Cl on O's site in amorphous Ga-Zn oxide (Ga:Zn = 1:1), at an O site originally bonded to Ga at 1.84 Å, Ga at 1.89 Å, Zn at 1.91 Å
functional: HSE06 (relaxed in HSE06)
remark: a learned potential made the glass; not checked against measurements; one site in one model; includes a lasting rearrangement of the glass
Fermi level, counted upwards from the conduction band minimum, at which the ion takes two electrons and parts into a neutral O vacancy and a distant ion (charge +1): 0.02 eV

the reaction H2O* → OH* + H* on Ir(211) precovered with 1.6 (Cp) per nm², 1.82 nm² cell
functional: harmonic transition-state theory on rev-vdW-DF2
remark: this method missed its lab check on clean surfaces' barriers; any barrier to entering the layer is left out
log10 of the reactive sticking probability at 300 °C, assuming no blocking by the layer: -1.1

NH<sub>2</sub> on an initially clean (110) surface of RuO<sub>2</sub>, adsorbed without dissociation, 0.85/nm²
functional: vdW-DF2
remark: the same calculation in r2SCAN+rVV10 missed its lab check
adsorption energy, defined as E(adsorbate/surface) − E(surface) − E(free adsorbate): -2.37 eV

β-Ga2O3 (C2/m), Al on Ga's site next to a vacancy of O, on the O site with 3 Ga neighbours at a mean 1.91 Å and the Ga site with 6 O neighbours at a mean 2.00 Å, net spin 1 μB at charge +1 and 0 μB at charge 0, in a metastable form at charge 0
functional: DD-r²SCAN
remark: one charge is never the lowest (negative U); the pair isn't bound at some charges; such values missed their lab check
relaxation energy in charge state +1, from the equilibrium geometry of charge state 0: 2.05 eV
relaxation energy in charge state 0, from the equilibrium geometry of charge state +1: 1.37 eV